Calculated properties

[r2SCAN] tetragonal TiNiCu2 (1 0 0) surface (P4/nmm), 9.2 Å thick: WF = 4.07 eV
[SevenNet-l3i5+D3(BJ) (machine-learned potential)] trigonal LaH6P3O12 (P3), Si_P center, 1 of 9 replaced: substitution energy E_sub = 0.17 eV
[mBEEF] tetragonal TiNb2Mn3 (1 1 0) surface (P4/mmm), 8.5 Å thick (remark: doubtful): WF = 4.55 eV
[HSE06+D3(BJ)] orthorhombic TaW3S6Se2 (Pmm2), Br_Se center, 1 of 4 replaced: electronic DOS in a window of about ±0.4 eV centered on the Fermi energy = 0.116 states/eV per atom